Q: What does r2SCAN meta-GGA give for NiAs-type lanthanum monoiodide?
A: The Debye temperature derived from elastic moduli is 223.4 K.